First-principles data

We ran hybrid DFT (HSE06) on InGaP2 (space group P3m1, No. 156) (superlattice with 2/2 periodicity) and found that its average volume per atom is 23 Å³ per atom.